Calculated properties

Calculations on SiC (P42/mnm) (-2% [100] uniaxial strain) with GFN1-xTB (tight binding) yield an energy relative to the unstrained cell of 4.467 meV/atom and a uniaxial stress, positive in tension of -6.004 GPa. With DFT (PBEsol), we obtain for K2TlVSe4 (I-42m) (+1% [001] uniaxial strain) an energy relative to the unstrained cell of 0.501 meV/atom and a uniaxial stress, positive in tension of 0.544 GPa. With SevenNet-l3i5 (machine-learned potential), we obtain for BaWF6 (Fm-3m) (+2% uniaxial strain along [001]) an energy relative to the unstrained cell of 2.972 meV/atom and a uniaxial stress, positive in tension of 1.777 GPa. With MACE-MPA-0 (machine-learned potential), we obtain for AcHgO6I (P312) (-3% biaxial strain parallel to (0001)) an energy relative to the unstrained cell of 16.98 meV/atom and a mean in-plane stress, positive in tension of -5.709 GPa. Calculations on Ca3Zn2Ga (P4/mmm) (-0.5% biaxial strain parallel to (100)) with PET-OMAD-S (machine-learned potential) yield an energy relative to the unstrained cell of 0.190 meV/atom and a mean in-plane stress, positive in tension of -0.262 GPa. With DFT (r2SCAN), we obtain for ordered Mg0.5Cd0.25Zn0.25O (R-3m) (+3% [0001] uniaxial strain) an energy relative to the unstrained cell of 7.852 meV/atom and a uniaxial stress, positive in tension of 8.226 GPa. With DFT (PBEsol), we obtain for rock-salt PbSe (+1.8% shear, axes [001] and [110]) an energy relative to the unstrained cell of 0.501 meV/atom and a shear stress of 0.316 GPa. Calculations on Sc2S3 (R-3c) (+1.6% biaxial strain parallel to (11-20)) with DFT (r2SCAN) yield an energy relative to the unstrained cell of 4.546 meV/atom and a mean in-plane stress, positive in tension of 2.124 GPa. Calculations on In3BN2P2 (P-4m2) (-1.5% biaxial strain in the (001) plane) with PET-OMAD-S (machine-learned potential) yield an energy relative to the unstrained cell of 3.658 meV/atom and a mean in-plane stress, positive in tension of -2.321 GPa. Calculations on Hg3SeTe2 (I-4m2) (-0.75% [100] uniaxial strain) with DFT (PBEsol) yield an energy relative to the unstrained cell of 0.205 meV/atom and a uniaxial stress, positive in tension of -0.286 GPa. Calculations on WO3 (Pbcm) (-1.5% [100] uniaxial strain) with PET-OMat-S (machine-learned potential) (remark: doubtful) yield an energy relative to the unstrained cell of 6.047 meV/atom and a uniaxial stress, positive in tension of -8.570 GPa. Calculations on ordered Mg0.25Cd0.75S (P3m1) (+3% [0001] uniaxial strain, lateral dimensions fixed) with PET-OMAD-S+D3(BJ) (machine-learned potential) yield an energy relative to the unstrained cell of 6.092 meV/atom and a uniaxial stress, positive in tension of 2.747 GPa. Calculations on ordered In0.8Ga0.2P0.6Sb0.4 (R3m) (+0.8% biaxial strain parallel to (11-20)) with PET-OMAD-S (machine-learned potential) yield an energy relative to the unstrained cell of 1.067 meV/atom and a mean in-plane stress, positive in tension of 0.756 GPa. With DFT (PBEsol), we obtain for ordered Sn0.125Si0.875 (P-4m2) (-1.2% biaxial strain parallel to (001)) an energy relative to the unstrained cell of 2.968 meV/atom and a mean in-plane stress, positive in tension of -1.856 GPa. With DFT (r2SCAN), we obtain for CsRbNaAlH6 (F-43m) (-1% biaxial strain parallel to (001)) an energy relative to the unstrained cell of 0.434 meV/atom and a mean in-plane stress, positive in tension of -0.472 GPa. With PET-OMAD-S (machine-learned potential), we obtain for beta-TiCu3 (-3% [010] uniaxial strain) an energy relative to the unstrained cell of 4.228 meV/atom and a uniaxial stress, positive in tension of -3.615 GPa.